A neutral Au vacancy defect (Vac<sub>Au</sub>) (site 2 of 3) in PtAu<sub>3</sub> intermetallic (space group C2/m) (32-atom supercell) was studied in GGA-PBEsol, where its electronic density of states near the Fermi level (within about 0.4 eV) equals 0.407 states/eV per atom.

Within HSE06, a (11-20) slab of Li<sub>2</sub>Ba<sub>2</sub>SbBi (space group P-6m2) (4.9 Å thick film) is found to have an ionisation energy of 3.00 eV.

Within PET-OMat-S (machine-learned potential), the neutral Ca self-interstitial (Ca<sub>i</sub>) in CaScIn<sub>6</sub> intermetallic (space group P4/mmm) (32-atom cell, chemical potentials of the pure elements) is found to have a formation energy E<sub>f</sub> of 1.66 eV.

Within LDA, TaMoS<sub>3</sub>Se (space group Pmc2<sub>1</sub>) is found to have an electronic density of states near the Fermi level (within about 0.4 eV) of 0.491 states/eV per atom.

The (11-20) surface of Al2BP2As (space group P3m1) (9.2 Å film) was studied in TM (remark: doubtful: it includes the strain energy of another functional's geometry), where its surface energy σ equals 0.89 J/m^2.

Y6Al2O (space group Fm-3m) was studied in HSE06, where its electronic density of states near the Fermi level (within about 0.2 eV) equals 0.726 states/eV per atom.

Within PET-OMAD-S (machine-learned potential), Hf2Ti3Ge4 (space group P21/c) is found to have a Hill-averaged shear modulus G<sub>H</sub> of 80.46 GPa, a Hill Young's modulus E<sub>H</sub> of 200.2 GPa, a Poisson's ratio (Voigt–Reuss–Hill average) of 0.244, a longitudinal sound velocity v<sub>l</sub> (polycrystalline) of 5.174 km s⁻¹, an isotropic aggregate V<sub>S</sub> of 3.009 km s⁻¹ and a Debye temperature derived from elastic moduli of 391.0 K.

The (010) surface of Zn2Ga3Al3 (space group Immm) (9.9 Å film) was studied in r²SCAN (remark: doubtful), where its electronic density of states near the Fermi level (within about 0.2 eV) equals 0.353 states/eV per atom.

A (11-20) slab of AgAl<sub>7</sub> intermetallic (space group R-3m) (5.7 Å thick film) was studied in LDA (remark: doubtful), where its electronic density of states near the Fermi level (within about 0.2 eV) equals 0.469 states/eV per atom.

CaMg<sub>2</sub>CdTeSe<sub>3</sub> (space group Immm) was studied in rMS-RPBEl, where its average electron effective mass equals 0.32 m0.

Within HISS, a (11-20) slab of TlGeSbBr<sub>6</sub> (space group P312) (10.7 Å thick film) (remark: doubtful: the cells may differ in a second way, such as a distortion that only some of them made, so their differences needn't come from the stated change) is found to have a theoretical lowest direct bandgap of 3.350 eV.

Within MS0, a W-for-Mo substitution (W<sub>Mo</sub>) in Ta<sub>2</sub>MoPd intermetallic (space group P4/mmm) (1 of 8 replaced) (remark: doubtful: it includes the strain energy of another functional's geometry) is found to have a substitutional energy of 0.26 eV.

TiHfCN (space group Pmm2) was studied in r2SCAN+SOC, where its electronic density of states near the Fermi level (within about 0.4 eV) equals 0.273 states/eV per atom.

barium gallate (space group Ama2) was studied in HLE17, where its theoretical largest energy gap near the Fermi level equals 4.232 eV and its theoretical energy separation between the highest filled and lowest empty states equals 4.232 eV.

Within GGA-PBEsol, hafnium tantalum molybdenum carbide (HfTa<sub>2</sub>MoC<sub>4</sub>) (space group C2/m) is found to have an electronic density of states near the Fermi level (within about 0.2 eV) of 0.389 states/eV per atom, a Hill-averaged shear modulus G<sub>H</sub> of 206.0 GPa, a Hill Young's modulus E<sub>H</sub> of 508.5 GPa, a Poisson's ratio (Voigt–Reuss–Hill average) of 0.234, a longitudinal sound velocity v<sub>l</sub> (polycrystalline) of 6.785 km s⁻¹ and an isotropic aggregate V<sub>S</sub> of 3.998 km s⁻¹.

A neutral P antisite on the Ga site (P<sub>Ga</sub>) (site 4 of 4) in Ga<sub>4</sub>Al<sub>2</sub>N<sub>5</sub>P (space group Cm) (36-atom supercell) was studied in ωB97X, where its theoretical largest energy gap near the Fermi level equals 5.189 eV and its theoretical energy separation between the highest filled and lowest empty states equals 5.189 eV.